Relaxed structures from a DFT study of Cu substituting for Si at the coincidence interface of Si-terminated CoSi2(111) with bcc Ta(110)

They can include metastable forms and reference structures, such as a clean host or a free molecule. Learned potentials proposed many of the starting structures, and made any amorphous part.

A periodic cell (Co40CuSi79Ta64), relaxed in r2SCAN with the first 46 atoms held:
184
Lattice="-7.5171 6.51 0 -11.2757 -6.51 0 -0.9638 0.3663 21.6601" pbc="T T T"
Co -14.222 -3.535 0.444
Co -8.584 -0.28 0.444
Si -12.315 -4.67 0.644
Si -6.677 -1.415 0.644
Si -8.768 -4.629 0.677
Si -3.13 -1.374 0.677
Si -12.531 1.862 0.696
Si -6.893 5.117 0.696
Si -10.67 -1.389 0.8
Si -14.338 -1.29 0.833
Si -5.032 1.866 0.8
Si -8.7 1.965 0.833
Ta -9.664 -2.753 18.799
Ta -4.026 0.502 18.799
Ta -12.078 1.443 18.819
Ta -6.44 4.698 18.819
Ta -12.563 -4.245 18.931
Ta -6.924 -0.99 18.931
Ta -17.401 0.978 18.903
Ta -14.606 2.638 18.903
Ta -11.763 4.233 18.903
Ta -8.968 5.893 18.903
Ta -15.198 -3.142 18.991
Ta -12.2 -1.425 18.959
Ta -14.822 -0.315 18.952
Ta -9.559 0.113 18.991
Ta -6.562 1.83 18.959
Ta -9.183 2.94 18.952
Si -11.538 -5.493 20.914
Si -13.61 -2.161 20.919
Si -5.9 -2.238 20.914
Si -7.972 1.094 20.919
Si -15.421 1.192 20.938
Si -9.783 4.447 20.938
Si -9.727 -1.806 21.067
Si -11.273 0.977 21.098
Si -4.089 1.449 21.067
Si -5.635 4.232 21.098
Co -11.519 -3.186 21.329
Co -5.881 0.069 21.329
Co -7.893 -3.146 21.434
Co -13.409 0.112 21.387
Co -2.255 0.109 21.434
Co -7.771 3.367 21.387
Co -17.198 -0.037 21.517
Co -11.56 3.218 21.517
Si -10.66 -3.486 2.179
Si -6.945 -3.492 2.173
Si -16.321 -0.26 2.229
Si -12.574 -0.226 2.237
Si -5.029 -0.236 2.183
Si -1.303 -0.238 2.171
Si -10.682 2.989 2.223
Si -6.936 3.032 2.232
Si -14.588 -3.431 2.57
Si -8.944 -0.179 2.574
Co -12.603 -4.502 2.857
Co -6.969 -1.26 2.871
Co -3.184 -1.335 2.937
Co -8.824 -4.576 2.951
Co -12.603 1.94 2.964
Co -6.963 5.195 2.967
Co -14.458 -1.265 3.129
Co -10.781 -1.348 3.075
Co -5.149 1.907 3.066
Co -8.816 1.992 3.124
Si -10.726 -5.653 3.719
Si -5.085 -2.399 3.724
Si -3.175 0.831 3.713
Si -8.82 -2.415 3.767
Si -14.466 0.893 3.827
Si -8.825 4.148 3.836
Si -12.611 -2.381 3.917
Si -10.76 0.897 3.862
Si -6.973 0.867 3.917
Si -5.124 4.146 3.87
Si -12.59 -4.556 5.205
Si -6.953 -1.305 5.221
Si -8.815 -4.591 5.262
Si -3.168 -1.338 5.25
Si -12.626 1.935 5.295
Si -6.979 5.181 5.308
Si -14.478 -1.307 5.426
Si -10.754 -1.267 5.363
Si -8.834 1.972 5.416
Si -5.111 1.977 5.354
Co -3.146 0.893 5.925
Co -10.761 -5.687 6.017
Co -5.115 -2.42 6.024
Co -8.793 -2.339 6.052
Co -14.487 0.878 6.152
Co -10.749 0.905 6.17
Co -8.838 4.146 6.176
Co -5.099 4.127 6.184
Co -12.597 -2.438 6.28
Co -6.965 0.809 6.27
Si -10.621 -3.514 6.55
Si -4.937 -0.223 6.565
Si -7.002 -3.464 6.886
Si -16.404 -0.181 6.903
Si -12.623 -0.195 6.948
Si -8.92 -0.201 6.937
Si -10.758 3.097 6.911
Si -14.538 -3.534 6.976
Si -1.42 -0.181 6.957
Si -6.976 3.049 6.963
Si -10.878 -5.678 8.309
Si -5.232 -2.418 8.312
Si -8.924 -2.303 8.319
Si -14.551 0.97 8.409
Si -10.804 0.972 8.437
Cu -3.198 1.008 8.36
Si -8.876 4.202 8.435
Si -5.138 4.199 8.449
Si -12.926 -2.256 8.498
Si -7.286 0.972 8.491
Co -5.45 -0.204 8.65
Co -11.029 -3.42 8.671
Co -12.618 -0.141 9.336
Co -16.476 -0.003 9.271
Co -10.837 3.272 9.289
Co -7.146 -3.444 9.399
Co -6.952 3.031 9.361
Co -1.371 -0.291 9.518
Co -9.06 -0.135 9.462
Co -14.678 -3.255 9.6
Si -3.618 -0.923 9.636
Si -9.293 -4.287 9.684
Si -10.832 -1.536 9.716
Si -5.056 1.677 9.675
Si -12.634 -4.466 9.783
Si -12.628 2.022 9.841
Si -6.976 -1.178 9.868
Si -14.609 -1.008 9.897
Si -8.989 2.174 9.869
Si -6.91 5.203 9.865
Ta -10.999 -3.459 11.773
Ta -8.364 -1.924 11.827
Ta -5.368 -0.199 11.779
Ta -18.858 0.232 11.823
Ta -7.992 0.901 11.844
Ta -2.738 1.32 11.759
Ta -13.259 3.489 11.837
Ta -13.61 -2.339 11.864
Ta -16.271 -1.082 11.881
Ta -13.444 0.555 11.884
Ta -10.67 2.19 11.865
Ta -7.84 3.801 11.859
Ta -10.371 4.972 11.928
Ta -10.88 -0.587 11.984
Ta -15.983 1.723 11.95
Ta -5.277 2.663 11.953
Ta -12.51 -4.32 14.167
Ta -15.079 -3.101 14.239
Ta -9.691 -2.689 14.215
Ta -12.286 -1.477 14.236
Ta -6.869 -1.056 14.194
Ta -14.864 -0.256 14.25
Ta -4.05 0.569 14.191
Ta -17.454 0.966 14.205
Ta -12.041 1.377 14.244
Ta -6.648 1.78 14.227
Ta -14.616 2.617 14.233
Ta -9.228 3.005 14.235
Ta -11.811 4.227 14.212
Ta -6.407 4.623 14.229
Ta -8.98 5.87 14.207
Ta -9.435 0.164 14.253
Ta -11.12 -3.506 16.525
Ta -8.267 -1.868 16.541
Ta -5.477 -0.247 16.524
Ta -18.845 0.169 16.522
Ta -2.629 1.388 16.53
Ta -16.029 1.795 16.535
Ta -13.204 3.427 16.532
Ta -7.82 3.809 16.544
Ta -10.386 5.056 16.532
Ta -13.687 -2.286 16.584
Ta -16.26 -1.054 16.561
Ta -10.866 -0.656 16.566
Ta -13.459 0.553 16.551
Ta -8.046 0.972 16.584
Ta -10.618 2.205 16.558
Ta -5.228 2.6 16.561

A periodic cell (Co40CuSi79Ta64), relaxed in r2SCAN with the first 46 atoms held:
184
Lattice="-7.5171 6.51 0 -11.2757 -6.51 0 -0.9638 0.3663 21.6601" pbc="T T T"
Co -14.222 -3.535 0.444
Co -8.584 -0.28 0.444
Si -12.315 -4.67 0.644
Si -6.677 -1.415 0.644
Si -8.768 -4.629 0.677
Si -3.13 -1.374 0.677
Si -12.531 1.862 0.696
Si -6.893 5.117 0.696
Si -10.67 -1.389 0.8
Si -14.338 -1.29 0.833
Si -5.032 1.866 0.8
Si -8.7 1.965 0.833
Ta -9.664 -2.753 18.799
Ta -4.026 0.502 18.799
Ta -12.078 1.443 18.819
Ta -6.44 4.698 18.819
Ta -12.563 -4.245 18.931
Ta -6.924 -0.99 18.931
Ta -17.401 0.978 18.903
Ta -14.606 2.638 18.903
Ta -11.763 4.233 18.903
Ta -8.968 5.893 18.903
Ta -15.198 -3.142 18.991
Ta -12.2 -1.425 18.959
Ta -14.822 -0.315 18.952
Ta -9.559 0.113 18.991
Ta -6.562 1.83 18.959
Ta -9.183 2.94 18.952
Si -11.538 -5.493 20.914
Si -13.61 -2.161 20.919
Si -5.9 -2.238 20.914
Si -7.972 1.094 20.919
Si -15.421 1.192 20.938
Si -9.783 4.447 20.938
Si -9.727 -1.806 21.067
Si -11.273 0.977 21.098
Si -4.089 1.449 21.067
Si -5.635 4.232 21.098
Co -11.519 -3.186 21.329
Co -5.881 0.069 21.329
Co -7.893 -3.146 21.434
Co -13.409 0.112 21.387
Co -2.255 0.109 21.434
Co -7.771 3.367 21.387
Co -17.198 -0.037 21.517
Co -11.56 3.218 21.517
Si -10.665 -3.495 2.185
Si -6.946 -3.498 2.172
Si -16.323 -0.264 2.223
Si -12.571 -0.231 2.231
Si -5.026 -0.24 2.181
Si -1.31 -0.241 2.169
Si -10.683 2.991 2.228
Si -6.935 3.022 2.232
Si -14.579 -3.445 2.572
Si -8.947 -0.185 2.573
Co -12.603 -4.523 2.874
Co -6.971 -1.263 2.869
Co -8.824 -4.585 2.951
Co -3.186 -1.327 2.951
Co -12.605 1.932 2.963
Co -6.972 5.188 2.953
Co -10.781 -1.356 3.071
Co -14.453 -1.27 3.114
Co -5.141 1.894 3.064
Co -8.818 1.985 3.126
Si -10.723 -5.668 3.723
Si -5.088 -2.407 3.71
Si -8.821 -2.426 3.759
Si -3.184 0.832 3.771
Si -14.466 0.882 3.833
Si -8.829 4.141 3.833
Si -5.126 4.141 3.832
Si -12.611 -2.396 3.911
Si -10.761 0.889 3.861
Si -6.971 0.866 3.911
Si -12.587 -4.58 5.223
Si -6.957 -1.309 5.217
Si -8.807 -4.607 5.264
Si -3.164 -1.338 5.264
Si -12.629 1.913 5.297
Si -6.995 5.167 5.283
Si -14.474 -1.306 5.406
Si -10.753 -1.286 5.356
Si -8.831 1.961 5.423
Si -5.106 1.971 5.352
Co -10.736 -5.708 6.022
Co -5.113 -2.437 5.996
Co -8.788 -2.348 6.039
Co -3.144 0.91 6.06
Co -5.112 4.134 6.074
Co -14.491 0.864 6.171
Co -10.749 0.874 6.169
Co -8.847 4.127 6.171
Co -12.596 -2.458 6.262
Co -6.948 0.819 6.268
Si -10.616 -3.527 6.536
Si -4.976 -0.268 6.546
Si -7.002 -3.476 6.883
Si -12.628 -0.217 6.942
Si -8.904 -0.208 6.926
Si -1.354 -0.222 6.906
Si -10.768 3.067 6.896
Si -14.594 -3.444 6.978
Si -16.395 -0.229 6.979
Si -6.95 3.082 7
Si -10.852 -5.656 8.306
Si -5.247 -2.405 8.284
Si -8.912 -2.299 8.303
Si -3.241 0.935 8.329
Si -10.829 0.917 8.438
Si -14.569 0.958 8.429
Si -8.925 4.178 8.437
Si -12.918 -2.294 8.48
Si -7.276 0.961 8.483
Cu -5.163 4.239 8.493
Co -11.011 -3.402 8.649
Co -5.356 -0.156 8.668
Co -12.676 -0.196 9.333
Co -10.885 3.212 9.262
Co -7.142 -3.437 9.395
Co -9.034 -0.164 9.439
Co -1.463 -0.225 9.406
Co -16.491 0.116 9.427
Co -7.092 3.007 9.435
Co -14.563 -3.489 9.519
Si -5.171 1.777 9.642
Si -9.308 -4.215 9.724
Si -10.832 -1.525 9.708
Si -3.63 -1.056 9.673
Si -14.674 -1.146 9.819
Si -12.647 1.98 9.839
Si -6.94 5.22 9.808
Si -12.533 -4.456 9.868
Si -6.933 -1.167 9.852
Si -9.059 2.126 9.867
Ta -10.994 -3.434 11.811
Ta -13.619 -2.337 11.836
Ta -8.357 -1.899 11.807
Ta -5.351 -0.174 11.771
Ta -18.862 0.237 11.803
Ta -7.996 0.921 11.844
Ta -2.702 1.343 11.827
Ta -13.255 3.503 11.819
Ta -7.825 3.807 11.848
Ta -16.293 -1.062 11.851
Ta -13.484 0.539 11.853
Ta -10.684 2.215 11.888
Ta -5.243 2.669 11.938
Ta -10.898 -0.562 11.969
Ta -15.992 1.741 11.972
Ta -10.35 5.001 11.957
Ta -12.503 -4.302 14.194
Ta -15.077 -3.089 14.239
Ta -9.688 -2.671 14.215
Ta -12.291 -1.466 14.231
Ta -6.868 -1.041 14.183
Ta -14.869 -0.245 14.239
Ta -9.437 0.177 14.247
Ta -4.051 0.578 14.208
Ta -17.452 0.974 14.214
Ta -12.048 1.379 14.24
Ta -6.644 1.795 14.224
Ta -14.611 2.628 14.229
Ta -9.226 3.011 14.244
Ta -11.813 4.232 14.214
Ta -6.401 4.635 14.232
Ta -8.97 5.881 14.219
Ta -11.119 -3.496 16.529
Ta -8.266 -1.859 16.54
Ta -5.479 -0.244 16.522
Ta -18.842 0.173 16.528
Ta -13.458 0.558 16.547
Ta -2.629 1.394 16.54
Ta -16.026 1.801 16.537
Ta -13.205 3.43 16.53
Ta -7.819 3.814 16.544
Ta -10.386 5.056 16.535
Ta -13.688 -2.277 16.583
Ta -16.257 -1.05 16.557
Ta -10.865 -0.65 16.563
Ta -8.047 0.979 16.582
Ta -10.62 2.207 16.56
Ta -5.227 2.605 16.56

A periodic cell (Co40CuSi79Ta64), relaxed in r2SCAN with the first 46 atoms held:
184
Lattice="-7.5171 6.51 0 -11.2757 -6.51 0 -0.9638 0.3663 21.6601" pbc="T T T"
Co -14.222 -3.535 0.444
Co -8.584 -0.28 0.444
Si -12.315 -4.67 0.644
Si -6.677 -1.415 0.644
Si -8.768 -4.629 0.677
Si -3.13 -1.374 0.677
Si -12.531 1.862 0.696
Si -6.893 5.117 0.696
Si -10.67 -1.389 0.8
Si -14.338 -1.29 0.833
Si -5.032 1.866 0.8
Si -8.7 1.965 0.833
Ta -9.664 -2.753 18.799
Ta -4.026 0.502 18.799
Ta -12.078 1.443 18.819
Ta -6.44 4.698 18.819
Ta -12.563 -4.245 18.931
Ta -6.924 -0.99 18.931
Ta -17.401 0.978 18.903
Ta -14.606 2.638 18.903
Ta -11.763 4.233 18.903
Ta -8.968 5.893 18.903
Ta -15.198 -3.142 18.991
Ta -12.2 -1.425 18.959
Ta -14.822 -0.315 18.952
Ta -9.559 0.113 18.991
Ta -6.562 1.83 18.959
Ta -9.183 2.94 18.952
Si -11.538 -5.493 20.914
Si -13.61 -2.161 20.919
Si -5.9 -2.238 20.914
Si -7.972 1.094 20.919
Si -15.421 1.192 20.938
Si -9.783 4.447 20.938
Si -9.727 -1.806 21.067
Si -11.273 0.977 21.098
Si -4.089 1.449 21.067
Si -5.635 4.232 21.098
Co -11.519 -3.186 21.329
Co -5.881 0.069 21.329
Co -7.893 -3.146 21.434
Co -13.409 0.112 21.387
Co -2.255 0.109 21.434
Co -7.771 3.367 21.387
Co -17.198 -0.037 21.517
Co -11.56 3.218 21.517
Si -10.662 -3.489 2.181
Si -6.944 -3.493 2.172
Si -16.322 -0.26 2.225
Si -12.572 -0.223 2.237
Si -5.03 -0.236 2.183
Si -1.306 -0.237 2.168
Si -10.684 2.996 2.224
Si -6.937 3.026 2.232
Si -14.586 -3.432 2.57
Si -8.95 -0.181 2.572
Co -8.822 -4.578 2.949
Co -12.607 -4.508 2.863
Co -6.974 -1.261 2.868
Co -3.184 -1.321 2.944
Co -12.601 1.945 2.972
Co -6.968 5.19 2.961
Co -10.782 -1.352 3.074
Co -14.458 -1.262 3.123
Co -5.144 1.905 3.067
Co -8.824 1.989 3.122
Si -10.722 -5.659 3.707
Si -5.085 -2.393 3.72
Si -8.821 -2.419 3.769
Si -3.179 0.839 3.754
Si -14.461 0.897 3.833
Si -8.83 4.144 3.828
Si -12.613 -2.383 3.91
Si -10.764 0.892 3.871
Si -6.977 0.869 3.903
Si -5.125 4.15 3.856
Si -12.584 -4.564 5.202
Si -6.963 -1.301 5.215
Si -8.796 -4.589 5.264
Si -3.158 -1.323 5.252
Si -12.616 1.947 5.316
Si -5.113 1.987 5.346
Si -6.989 5.171 5.293
Si -14.477 -1.296 5.412
Si -10.743 -1.281 5.362
Si -8.855 1.959 5.416
Co -10.747 -5.692 5.994
Co -5.099 -2.379 5.98
Co -3.135 0.928 6.034
Co -8.778 -2.355 6.059
Co -6.97 0.821 6.247
Co -14.48 0.876 6.16
Co -10.747 0.875 6.182
Co -8.855 4.127 6.165
Co -5.111 4.138 6.165
Co -12.593 -2.447 6.261
Si -10.614 -3.522 6.541
Si -4.968 -0.221 6.513
Si -14.549 -3.465 6.937
Si -6.964 -3.457 6.929
Si -16.403 -0.181 6.894
Si -12.626 -0.209 6.947
Si -8.907 -0.226 6.94
Si -1.363 -0.22 6.878
Si -6.991 3.046 6.946
Si -10.797 3.077 6.943
Si -10.891 -5.682 8.28
Si -8.914 -2.357 8.334
Si -3.268 0.918 8.304
Cu -5.296 -2.572 8.399
Si -14.572 0.937 8.419
Si -8.905 4.179 8.426
Si -5.173 4.18 8.431
Si -12.925 -2.288 8.478
Si -10.793 0.914 8.457
Si -7.265 0.948 8.469
Co -5.376 -0.177 8.62
Co -11.038 -3.428 8.652
Co -12.655 -0.199 9.334
Co -16.512 -0.048 9.267
Co -6.979 3.043 9.341
Co -14.68 -3.424 9.441
Co -9.008 -0.194 9.448
Co -1.503 -0.217 9.388
Co -10.753 3.182 9.356
Co -7.263 -3.551 9.526
Si -3.678 -1.103 9.649
Si -9.373 -4.334 9.717
Si -10.824 -1.544 9.704
Si -5.171 1.672 9.704
Si -6.921 -1.25 9.834
Si -12.633 1.978 9.807
Si -7.002 5.219 9.837
Si -12.587 -4.447 9.852
Si -14.654 -1.109 9.859
Si -8.951 2.102 9.873
Ta -11.015 -3.448 11.801
Ta -13.638 -2.348 11.842
Ta -8.361 -1.915 11.821
Ta -5.354 -0.211 11.779
Ta -18.886 0.23 11.813
Ta -2.72 1.341 11.808
Ta -13.242 3.48 11.787
Ta -16.311 -1.068 11.869
Ta -13.47 0.546 11.854
Ta -7.977 0.88 11.864
Ta -10.655 2.197 11.865
Ta -7.829 3.773 11.863
Ta -10.34 4.998 11.937
Ta -10.899 -0.583 11.968
Ta -15.993 1.737 11.964
Ta -5.255 2.659 11.962
Ta -12.51 -4.311 14.19
Ta -15.078 -3.093 14.242
Ta -9.694 -2.684 14.214
Ta -12.292 -1.471 14.232
Ta -6.865 -1.055 14.188
Ta -14.867 -0.25 14.235
Ta -9.441 0.161 14.249
Ta -4.05 0.567 14.205
Ta -17.455 0.967 14.21
Ta -12.047 1.375 14.232
Ta -6.643 1.779 14.234
Ta -14.613 2.622 14.222
Ta -9.225 3.001 14.243
Ta -11.811 4.22 14.196
Ta -6.408 4.623 14.234
Ta -8.975 5.87 14.22
Ta -11.118 -3.503 16.526
Ta -8.266 -1.868 16.539
Ta -5.478 -0.249 16.524
Ta -18.844 0.169 16.528
Ta -13.458 0.555 16.544
Ta -2.629 1.388 16.539
Ta -16.027 1.797 16.535
Ta -13.203 3.425 16.525
Ta -7.82 3.809 16.547
Ta -10.39 5.052 16.532
Ta -13.688 -2.282 16.583
Ta -16.259 -1.052 16.558
Ta -10.866 -0.654 16.563
Ta -8.047 0.972 16.585
Ta -10.619 2.204 16.557
Ta -5.227 2.6 16.562

A periodic cell (Co40CuSi79Ta64), relaxed in r2SCAN with the first 46 atoms held:
184
Lattice="-7.5171 6.51 0 -11.2757 -6.51 0 -0.9638 0.3663 21.6601" pbc="T T T"
Co -14.222 -3.535 0.444
Co -8.584 -0.28 0.444
Si -12.315 -4.67 0.644
Si -6.677 -1.415 0.644
Si -8.768 -4.629 0.677
Si -3.13 -1.374 0.677
Si -12.531 1.862 0.696
Si -6.893 5.117 0.696
Si -10.67 -1.389 0.8
Si -14.338 -1.29 0.833
Si -5.032 1.866 0.8
Si -8.7 1.965 0.833
Ta -9.664 -2.753 18.799
Ta -4.026 0.502 18.799
Ta -12.078 1.443 18.819
Ta -6.44 4.698 18.819
Ta -12.563 -4.245 18.931
Ta -6.924 -0.99 18.931
Ta -17.401 0.978 18.903
Ta -14.606 2.638 18.903
Ta -11.763 4.233 18.903
Ta -8.968 5.893 18.903
Ta -15.198 -3.142 18.991
Ta -12.2 -1.425 18.959
Ta -14.822 -0.315 18.952
Ta -9.559 0.113 18.991
Ta -6.562 1.83 18.959
Ta -9.183 2.94 18.952
Si -11.538 -5.493 20.914
Si -13.61 -2.161 20.919
Si -5.9 -2.238 20.914
Si -7.972 1.094 20.919
Si -15.421 1.192 20.938
Si -9.783 4.447 20.938
Si -9.727 -1.806 21.067
Si -11.273 0.977 21.098
Si -4.089 1.449 21.067
Si -5.635 4.232 21.098
Co -11.519 -3.186 21.329
Co -5.881 0.069 21.329
Co -7.893 -3.146 21.434
Co -13.409 0.112 21.387
Co -2.255 0.109 21.434
Co -7.771 3.367 21.387
Co -17.198 -0.037 21.517
Co -11.56 3.218 21.517
Si -10.668 -3.488 2.184
Si -6.944 -3.493 2.173
Si -16.319 -0.257 2.224
Si -12.574 -0.226 2.234
Si -5.034 -0.232 2.182
Si -1.31 -0.236 2.168
Si -10.686 2.994 2.225
Si -6.934 3.026 2.23
Si -14.589 -3.434 2.572
Si -8.95 -0.188 2.573
Co -8.826 -4.575 2.948
Co -12.612 -4.511 2.865
Co -6.97 -1.261 2.875
Co -3.195 -1.319 2.938
Co -6.961 5.194 2.948
Co -12.604 1.937 2.965
Co -10.785 -1.35 3.075
Co -14.459 -1.264 3.124
Co -5.147 1.905 3.075
Co -8.819 1.981 3.117
Si -10.728 -5.658 3.709
Si -5.086 -2.403 3.72
Si -8.825 -2.419 3.765
Si -3.186 0.836 3.761
Si -14.467 0.894 3.827
Si -8.829 4.151 3.785
Si -12.615 -2.388 3.91
Si -10.763 0.892 3.869
Si -6.973 0.864 3.917
Si -5.127 4.149 3.863
Si -12.599 -4.566 5.215
Si -6.959 -1.313 5.225
Si -3.173 -1.334 5.246
Si -8.818 -4.59 5.257
Si -12.622 1.926 5.302
Si -6.985 5.181 5.278
Si -14.491 -1.294 5.412
Si -10.755 -1.271 5.363
Si -8.841 1.94 5.41
Si -5.119 1.982 5.363
Co -10.763 -5.691 5.996
Co -5.108 -2.432 6.018
Co -3.145 0.909 6.044
Co -8.845 4.116 6.042
Co -8.797 -2.342 6.05
Co -14.494 0.879 6.157
Co -10.75 0.89 6.185
Co -5.118 4.136 6.177
Co -12.605 -2.435 6.259
Co -6.954 0.812 6.278
Si -10.631 -3.522 6.542
Si -4.972 -0.255 6.538
Si -14.552 -3.462 6.933
Si -7.008 -3.468 6.886
Si -1.369 -0.28 6.929
Si -16.419 -0.178 6.891
Si -8.909 -0.201 6.948
Si -12.633 -0.197 6.95
Si -10.723 3.095 6.957
Si -7.022 3.072 6.993
Si -10.905 -5.643 8.283
Si -5.253 -2.429 8.302
Si -8.916 -2.297 8.321
Si -3.261 0.956 8.307
Si -14.593 0.952 8.418
Si -5.178 4.196 8.441
Si -12.923 -2.277 8.476
Si -10.829 0.944 8.461
Si -7.244 0.986 8.498
Cu -8.875 4.193 8.455
Co -11.006 -3.392 8.664
Co -5.358 -0.188 8.656
Co -12.668 -0.195 9.345
Co -16.532 -0.036 9.257
Co -7.16 -3.444 9.392
Co -10.948 3.184 9.363
Co -14.681 -3.382 9.463
Co -9.026 -0.114 9.454
Co -1.518 -0.067 9.452
Co -6.875 3.009 9.486
Si -3.602 -1.059 9.64
Si -9.295 -4.303 9.676
Si -10.819 -1.504 9.704
Si -5.118 1.655 9.752
Si -12.692 1.959 9.846
Si -8.983 2.22 9.826
Si -7.063 5.243 9.784
Si -12.578 -4.378 9.876
Si -6.939 -1.173 9.855
Si -14.661 -1.077 9.866
Ta -10.984 -3.438 11.795
Ta -13.626 -2.348 11.84
Ta -8.342 -1.918 11.815
Ta -5.343 -0.216 11.798
Ta -18.874 0.243 11.806
Ta -7.977 0.909 11.822
Ta -2.717 1.345 11.821
Ta -10.647 2.186 11.849
Ta -13.236 3.472 11.825
Ta -7.82 3.794 11.843
Ta -16.32 -1.077 11.851
Ta -13.459 0.522 11.889
Ta -15.987 1.72 11.946
Ta -10.341 4.991 11.929
Ta -10.874 -0.585 11.982
Ta -5.253 2.663 11.992
Ta -12.499 -4.311 14.192
Ta -9.68 -2.685 14.212
Ta -12.283 -1.472 14.235
Ta -6.859 -1.063 14.187
Ta -14.868 -0.255 14.245
Ta -9.425 0.165 14.244
Ta -4.045 0.566 14.213
Ta -17.45 0.966 14.206
Ta -12.036 1.373 14.24
Ta -6.648 1.777 14.235
Ta -14.606 2.612 14.225
Ta -9.219 3.004 14.237
Ta -11.801 4.221 14.209
Ta -6.403 4.624 14.229
Ta -8.97 5.871 14.218
Ta -15.071 -3.092 14.253
Ta -11.114 -3.502 16.525
Ta -8.261 -1.868 16.539
Ta -5.477 -0.25 16.526
Ta -18.84 0.168 16.525
Ta -13.455 0.553 16.547
Ta -2.626 1.389 16.541
Ta -16.023 1.796 16.533
Ta -13.2 3.422 16.529
Ta -7.819 3.81 16.544
Ta -10.386 5.054 16.533
Ta -13.684 -2.283 16.586
Ta -16.256 -1.053 16.559
Ta -10.861 -0.652 16.563
Ta -8.046 0.972 16.583
Ta -10.616 2.204 16.557
Ta -5.227 2.6 16.567
